First-principles data

We ran PBEsol on HSE06 geometries on a defect pair of Ta on the Hf site and C on the O site in monoclinic hafnium oxide [#14] (charge 0, spin 1/2, on the O site with 4 Hf at a mean 2.20 Å, about C1 symmetry, nucleus: Ta with 6 O at 1.96 to 2.26 Å and 1 C at 2.03 Å, part of the defect, 2.03 Å from the atom with the most spin) (remark: this charge is never the stable one) and found that its net spin on the atom (in its Voronoi cell) is -0.001 electrons. When a defect pair of the N interstitial and S on the C site in 4H-silicon carbide [#186] (4H polytype, charge 0, spin 1/2, on the hexagonal site of C, about C1 symmetry, nucleus: Si with 3 C at 1.84 to 1.88 Å, 1 S at 2.14 Å and 1 Si at 2.63 Å, with the most spin) is calculated with DD-PBE0 on HSE06 geometries (remark: this charge is never the stable one), the net spin on the atom (in its Voronoi cell) is 0.238 electrons.